TASK predicts that ordered Sc0.25Ga0.5Al0.25N [I-4] (same cell size and shape as ScIn2AlN4) has a theoretical energy gap of 3.35 eV.